cubic perovskite CsCdF3 (space group Pm-3m), +1% biaxial strain in the (001) plane by PBEsol => strain energy 1.266 meV atom⁻¹, average in-plane stress (tensile positive) 1.162 GPa
cristobalite-type boron phosphate, (100)-plane biaxial strain: +3%, cell clamped out of plane by MACE-MPA-0+D3(BJ) (machine-learned potential) => strain energy 11.29 meV atom⁻¹, average in-plane stress (tensile positive) 5.477 GPa
fluorite-type strontium chloride (space group Fm-3m, #225), (001) biaxial strain, ε = +1% by PBEsol => strain energy 0.660 meV atom⁻¹, average in-plane stress (tensile positive) 0.806 GPa
La2O2Te (space group I4/mmm), +3% biaxial strain in the (001) plane by PET-OMAD-S (machine-learned potential) => strain energy 14.76 meV atom⁻¹, average in-plane stress (tensile positive) 3.888 GPa
GeSiC2 (space group P-4m2), +1% biaxial strain in the (100) plane by PBE => strain energy 3.333 meV atom⁻¹, average in-plane stress (tensile positive) 4.694 GPa
low quartz (silica), uniaxially strained by +3.6% along [0001], zero transverse strain by non-SCC DFTB (tight binding) => strain energy 3.260 meV atom⁻¹, σ_uniaxial (tensile > 0) 2.372 GPa
2H-tin disulfide (space group P-3m1, #164), (0001) biaxial strain, ε = -0.5% by r2SCAN+D3(BJ) => strain energy 0.719 meV atom⁻¹, average in-plane stress (tensile positive) -0.837 GPa
NaNCO (space group R3m, #160), (0001) biaxial strain, ε = +1.2% by LDA => strain energy 0.516 meV atom⁻¹, average in-plane stress (tensile positive) 0.557 GPa
frankdicksonite (barium fluoride), -1.5% axial strain in the [110] direction by LDA => strain energy 1.091 meV atom⁻¹, σ_uniaxial (tensile > 0) -1.109 GPa
hcp yttrium (space group P63/mmc, #194), (11-20) biaxial strain, ε = -1.5% by MACE-MPA-0 (machine-learned potential) => strain energy 4.083 meV atom⁻¹, average in-plane stress (tensile positive) -1.352 GPa
α-gallium nitride, -3% axial strain in the [0001] direction by GFN1-xTB (tight binding) => strain energy 6.824 meV atom⁻¹, σ_uniaxial (tensile > 0) -5.620 GPa
SnSi3 (space group P-4m2, #115), uniaxially strained by -2.4% along [100], zero transverse strain by PET-OMat-S (machine-learned potential) => strain energy 5.882 meV atom⁻¹, σ_uniaxial (tensile > 0) -3.349 GPa
B1 magnesium sulfide, +3% axial strain in the [001] direction by SevenNet-0 (machine-learned potential) => strain energy 2.924 meV atom⁻¹, σ_uniaxial (tensile > 0) 1.672 GPa
CaF2-type cobalt disilicide, -1% axial strain in the [110] direction by GFN1-xTB (tight binding) => strain energy 0.537 meV atom⁻¹, σ_uniaxial (tensile > 0) -1.205 GPa
GaB2N2P (space group I-4m2), +2.4% biaxial strain in the (001) plane by MACE-MPA-0 (machine-learned potential) => strain energy 5.694 meV atom⁻¹, average in-plane stress (tensile positive) 4.002 GPa
MgCdS2 (space group P-4m2), +2% biaxial strain in the (001) plane by PBEsol => strain energy 2.524 meV atom⁻¹, average in-plane stress (tensile positive) 0.880 GPa
rock-salt CaO (space group Fm-3m), +0.8% uniaxial strain along [111] by PET-MAD-S 1.6+D3(BJ) (machine-learned potential) => strain energy 0.461 meV atom⁻¹, σ_uniaxial (tensile > 0) 1.422 GPa
fluorite-type PtGa2 (space group Fm-3m), -1% biaxial strain in the (110) plane by PBE (remark: doubtful) => strain energy 1.237 meV atom⁻¹
2H-silicon carbide, (10-10) biaxial strain, ε = +1.5% by PBE => strain energy 7.475 meV atom⁻¹, average in-plane stress (tensile positive) 7.686 GPa
magnesium germanium nitride (space group P3m1, #156), (0001)-plane biaxial strain: +1.6%, cell clamped out of plane by PBEsol => strain energy 6.160 meV atom⁻¹, average in-plane stress (tensile positive) 5.137 GPa
copper (space group Fm-3m, #225), (001) biaxial strain, ε = -1.6% by MACE-MPA-0 (machine-learned potential) => strain energy 2.223 meV atom⁻¹, average in-plane stress (tensile positive) -1.977 GPa
sodium indate (space group R-3m, #166), (0001)-plane biaxial strain: +3.6%, cell clamped out of plane by SevenNet-l3i5 (machine-learned potential) => strain energy 26.12 meV atom⁻¹, average in-plane stress (tensile positive) 8.317 GPa
Zn2SSe (space group P3m1, #156), (0001) biaxial strain, ε = -0.8% by Stillinger-Weber (force field) => strain energy 1.174 meV atom⁻¹, average in-plane stress (tensile positive) -1.127 GPa
zinc-blende ZnS (space group F-43m), -1.5% uniaxial strain along [001] by PET-OMat-S (machine-learned potential) => strain energy 0.714 meV atom⁻¹, σ_uniaxial (tensile > 0) -0.795 GPa